First-principles data

near-interfacial dangling bond on a C atom that replaces a top-layer Si and bonds to three other C atoms in SiO2-covered polar-face 4H-SiC (model 4), 0.9 Å into the 4H-SiC from interface 1, the Si face, (0001), of 4H-SiC against SiO2, total charge +1, reaction: C-H + H in a bond of the channel → bare C + H2 by HSE (remark: one path at one site in one model; the bonds that change differ from those named; this method missed its lab check) → energy of the transition state relative to the neutral dangling bond alone, H2 in the gas and a hole at the valence edge of 4H-SiC -0.46 eV, energy of the final state relative to the neutral dangling bond alone, H2 in the gas and a hole at the valence edge of 4H-SiC -1.31 eV